First-principles data

According to r²SCAN, Sn7BaP10 (P1, #1) has a ΔE_f of -0.14 eV/atom.

At the GGA-PBEsol level, KPH (P1) (-3% uniaxial strain along [100]) shows an a of 4.742 Å, a lattice parameter b of 5.485 Å, a c lattice constant of 6.056 Å, a D_calc of 1.698 g/cm³, an average distance from each atom to its closest neighbor of 1.864 Å and a minimum distance from K to its nearest neighbors of 2.639 Å.